Simulation summary

* Ta5Ti3C8 (space group C222), neutral Ti vacancy (site 2 of 2), 32-atom cell, from the pure elements: PBEsol formation energy 6.3 eV
* Ti6CrIr5 (space group Cmmm): PBEsol density of states within about 0.4 eV of the Fermi level 0.812 states/eV per atom
* MgCdZn2Te4 (space group Amm2), Ga substituting for Zn, 1 in 8: r2SCAN lattice constant a 4.475 Å, lattice constant b 8.932 Å, lattice constant c 12.75 Å, mean distance from the doped site to its 4 nearest neighbours 2.797 Å, change in volume per atom 1.219 %
* orthorhombic Al$_{5}$Co$_{2}$NiRu$_{2}$ (010) (space group No. 38), d$_{slab}$ = 8.1 Å: r2SCAN work function 4.8 eV